When titanium disilicide (TiSi$_2$) [Fddd] (C54 structure, axes b < a < c, in compression along [001], other stresses relaxed) is calculated with DFT-r2SCAN (remark: not checked against measurements; in r2SCAN an instability sets in before the peak), the first-peak true compressive stress of the perfect crystal is 85.3 GPa, the compressive strain (L$_0$ − L)/L$_0$ at the stress peak is 16.6 % and the σ$_{ideal}$/E is 0.203.